Relaxed structures from a DFT study of RuF2 adsorbed on Al/Ru-terminated RuAl(110)

They can include metastable forms and reference structures, such as a clean host or a free molecule. Learned potentials proposed many of the starting structures, and made any amorphous part.

A slab (Al32F2Ru33), relaxed in rev-vdW-DF2 with the first 32 atoms held:
67
Lattice="10.3674 0 0 -3.4558 9.7744 0 0 0 22.5" pbc="T T F"
Ru 0.864 1.222 6
Al 3.456 1.222 6
Ru 6.048 1.222 6
Al 8.639 1.222 6
Al 0 3.665 6
Ru 2.592 3.665 6
Al 5.184 3.665 6
Ru 7.776 3.665 6
Ru -0.864 6.109 6
Al 1.728 6.109 6
Ru 4.32 6.109 6
Al 6.912 6.109 6
Al -1.728 8.553 6
Ru 0.864 8.553 6
Al 3.456 8.553 6
Ru 6.048 8.553 6
Al 0 0 8.116
Ru 2.592 0 8.116
Al 5.184 0 8.116
Ru 7.776 0 8.116
Ru -0.864 2.444 8.116
Al 1.728 2.444 8.116
Ru 4.32 2.444 8.116
Al 6.912 2.444 8.116
Al -1.728 4.887 8.116
Ru 0.864 4.887 8.116
Al 3.456 4.887 8.116
Ru 6.048 4.887 8.116
Ru -2.592 7.331 8.116
Al 0 7.331 8.116
Ru 2.592 7.331 8.116
Al 5.184 7.331 8.116
Ru 0.869 1.221 10.209
Al 3.457 1.221 10.197
Al 8.659 1.25 10.157
Al 0 3.665 10.226
Ru 2.595 3.661 10.209
Al 5.184 3.665 10.189
Ru 7.773 3.67 10.209
Ru -0.869 6.11 10.209
Al 1.708 6.081 10.157
Al 6.911 6.11 10.198
Al -1.728 8.553 10.188
Al 3.456 8.553 10.19
Ru 6.05 1.197 10.262
Ru 4.318 6.134 10.263
Ru 6.024 8.547 10.263
Ru 0.888 8.559 10.263
Ru 2.519 0.031 12.272
Ru 7.785 0.014 12.318
Al 6.888 2.42 12.346
Ru 9.469 2.396 12.296
Ru 4.266 2.501 12.273
Ru 6.102 4.829 12.273
Ru 0.899 4.935 12.297
Al 3.48 4.91 12.347
Ru -2.519 7.301 12.272
Ru 2.582 7.316 12.318
Al 0.014 7.359 12.346
Al 6.897 9.747 12.346
Al 1.671 2.483 12.362
Al -1.671 4.849 12.362
Al 5.043 0.099 12.507
Al 5.326 7.231 12.511
Ru 3.455 8.553 14.155
F 5.117 7.379 14.357
F 1.793 9.727 14.354

A slab (Al32F2Ru33), relaxed in rev-vdW-DF2 with the first 32 atoms held:
67
Lattice="10.3674 0 0 -3.4558 9.7744 0 0 0 22.5" pbc="T T F"
Ru 0.864 1.222 6
Al 3.456 1.222 6
Ru 6.048 1.222 6
Al 8.639 1.222 6
Al 0 3.665 6
Ru 2.592 3.665 6
Al 5.184 3.665 6
Ru 7.776 3.665 6
Ru -0.864 6.109 6
Al 1.728 6.109 6
Ru 4.32 6.109 6
Al 6.912 6.109 6
Al -1.728 8.553 6
Ru 0.864 8.553 6
Al 3.456 8.553 6
Ru 6.048 8.553 6
Al 0 0 8.116
Ru 2.592 0 8.116
Al 5.184 0 8.116
Ru 7.776 0 8.116
Ru -0.864 2.444 8.116
Al 1.728 2.444 8.116
Ru 4.32 2.444 8.116
Al 6.912 2.444 8.116
Al -1.728 4.887 8.116
Ru 0.864 4.887 8.116
Al 3.456 4.887 8.116
Ru 6.048 4.887 8.116
Ru -2.592 7.331 8.116
Al 0 7.331 8.116
Ru 2.592 7.331 8.116
Al 5.184 7.331 8.116
Al 3.507 1.315 10.076
Ru 6.058 1.215 10.204
Al 8.65 1.207 10.182
Al -0.027 3.652 10.186
Al 5.178 3.672 10.224
Ru 7.766 3.651 10.205
Al 1.73 6.128 10.193
Ru 4.313 6.102 10.209
Al 6.901 6.09 10.194
Al -1.795 8.512 10.157
Al 3.434 8.546 10.209
Ru 6.032 8.542 10.218
Ru 0.923 1.216 10.345
Ru 2.556 3.686 10.252
Ru -0.86 6.131 10.27
Ru 0.8 8.56 10.316
Ru 2.751 0.037 12.112
Ru 7.76 0.035 12.294
Ru 4.227 2.383 12.268
Ru 9.397 2.446 12.268
Ru 0.923 4.799 12.255
Al -1.719 4.87 12.316
Ru 6.071 4.92 12.31
Ru 2.601 7.296 12.303
Al 5.16 7.349 12.346
Ru 7.735 7.339 12.332
Al 6.802 2.469 12.354
Al 3.508 4.859 12.392
Al 6.796 9.745 12.367
Al 1.824 9.75 12.383
Al 0.075 7.194 12.57
Al 1.612 2.382 12.712
Ru -1.745 9.28 14.044
F -0.69 7.422 14.248
F 1.309 1.605 14.377
